First-principles data

corundum-type rhodium sesquioxide, (0001)-oriented surface, film thickness 4.7 Å by PET-OMat-S+D3(BJ) (machine-learned potential) -> surface energy 1.4 J/m^2
Mg2AlInP2O10 (space group P21) by MACE-MPA-0 (machine-learned potential) -> Θ_D (elastic) 424.5 K
TaWMo2Se8 (space group P3m1), neutral Se vacancy (site 6 of 8), 36-atom cell by optB88-vdW -> electronic DOS in a window of about ±0.4 eV centered on the Fermi energy 0.263 states/eV per atom
monoclinic CdHg2Te3 (space group C2, monoclinic), mercury-site gallium, 1 of 8 replaced by GGA-PBEsol (remark: doubtful: it includes the strain energy of another functional's geometry) -> substitution energy 0.1 eV
beta-bismuth monoiodide, iodine-site selenium (site 1 of 2), 1 of 12 replaced by PBE+D3(BJ) -> lattice parameter a 14.32 Å, lattice constant b 4.341 Å, length of lattice vector c 10.57 Å, average bond length at the dopant site (2 nearest neighbors) 2.756 Å, atomic volume change ΔΩ/Ω_0 -2.420 %
orthorhombic ordered CrMo0.5W0.5N2 (space group Fmm2, orthorhombic) by GGA-PBE (remark: doubtful) -> heat of formation -0.4 eV atom⁻¹
rhombohedral As3In4N (space group R3m, rhombohedral), (11-20)-oriented surface, film thickness 4.1 Å by DFT-LDA -> ionization energy 5.5 eV
orthorhombic NbW3 (space group Cmmm, orthorhombic), (010)-oriented surface, film thickness 9.0 Å by GGA-PBEsol -> surface energy 3.3 J/m^2